MACE-MPA-0 (machine-learned potential) run on Co2NiAgAl4 (Pmmm) finished: modulus of rigidity (Hill average) = 66.19 GPa, Hill-averaged Young's modulus = 174.3 GPa
SevenNet-0 (machine-learned potential) run on PbSbAsO6 (P312) finished: modulus of rigidity (Hill average) = 41.42 GPa, Hill-averaged Young's modulus = 108.5 GPa, highest phonon frequency at q = 0 for the cell used in the calculation = 647.8 cm^-1, E_mix (ref. PbSb2O6 and PbAs2O6, both P-31m) = 16.85 meV atom⁻¹, ν_VRH = 0.309, aggregate compressional wave velocity V_P = 4.822 km/s
PET-OMat-S (machine-learned potential) run on monoclinic LiSr2Ca2GaAs4 (#8) finished: modulus of rigidity (Hill average) = 22.47 GPa, Hill-averaged Young's modulus = 56.25 GPa, highest phonon frequency at q = 0 for the cell used in the calculation = 439.1 cm^-1, E_mix (ref. LiCa4GaAs4 and LiSr4GaAs4, both Cm) = 15.30 meV atom⁻¹
MACE-MPA-0 (machine-learned potential) run on HgZnSSe (R3m) finished: modulus of rigidity (Hill average) = 19.18 GPa, Hill-averaged Young's modulus = 51.30 GPa, elastic stiffness c11 = 80.94 GPa, elastic stiffness c12 = 37.30 GPa, elastic stiffness c13 = 33.40 GPa, elastic stiffness c33 = 104.4 GPa